Calculations on rutile TiO2 with 1 Mg for Ti and 1 interstitial Mg in 8 formula units (lowest arrangement found, stress-free, space group P1, the ideal rutile cell's axes a ≤ b, single domain at 0 K and fixed strain) with PBEsol (remark: the same calculation in r2SCAN+rVV10 missed its lab check; undoped rutile TiO2 comes out much too soft) yield a c-axis relative permittivity between −1 and +1 MV/cm of 54.0, a field-induced polarization at 1 MV/cm along c (stiffer field polarity) of 4.56 μC cm⁻², a U<sub>stored</sub> (1 MV/cm, E ∥ c, stiffer polarity) of 2.23 J/cm³, an induced dipole moment per unit volume at 1 MV/cm along +c or −c, whichever is dielectrically softer of 4.82 μC cm⁻² and a W<sub>st</sub> at 1 MV/cm (field along the softer of ±c) of 2.41 J/cm³.